DFT results

Compound, Space group, System, Theory, Result
CuS, -, "two-dimensional (2D) nanosheet, with the lattice vectors of FeS", DFT-LDA, work function 6.35 eV
trigonal ZnCd₅Te₆, No. 157, -, PET-OMAD-S (machine-learned potential), formation energy -0.38 eV per atom